Simulation summary

## triclinic C18H13NO4 [P-1, #2]
r2SCAN+rVV10 results
mean Bader atomic volume of carbon: 9.6 Å3
mean Bader atomic volume of hydrogen: 5.9 Å3
mean Bader atomic volume of oxygen: 16.9 Å3
mean Bader atomic volume of nitrogen: 12.0 Å3

## orthorhombic intermetallic ScNi [Pnma, #62]
r²SCAN results
real part ε1 of the complex permittivity for 633 nm light: -5.3
imaginary part of the relative permittivity at 633 nm: 20

## tetragonal intermetallic Y5Fe2Zn [I4/mcm, #140]
r²SCAN results
Y 4d partial density of states at the Fermi level per eV per Y atom: 0.78
Fe 3d partial density of states at the Fermi level per eV per Fe atom: 0.50
Zn 3d partial density of states at the Fermi level per eV per Zn atom: 0.008

## monoclinic intermetallic La3Au8Al3 [C2/m, #12]
r²SCAN results
modulus of rigidity: 31.6 GPa
Young modulus: 85.6 GPa
transverse contraction ratio: 0.35
density ρ: 11.6 g/cc
bulk modulus: 94.0 GPa
universal elastic anisotropy index: 0.49